First-principles data

RuAsSe [P21/c, no. 14] by r²SCAN → first-neighbor distance r(Ru–Se) 2.43 Å, first-neighbor distance r(Ru–As) 2.49 Å